## Cs2Pt(CN)4 in I4/mcm, (001) surface
DFT (r2SCAN) results
surface energy: 0.09 J/m2

## ordered CdSe0.25S0.75 in No. 31, (210) surface
r²SCAN+rVV10 results
surface energy: 0.50 J/m2

## NiScAlO4 in P4122, (110) surface
r²SCAN+U results
surface energy: 1.67 J/m2

## HgBe3I6 in R-3, (40-41) surface
r²SCAN+rVV10 results
remark: perhaps lowered by a distortion
surface energy: 0.20 J/m2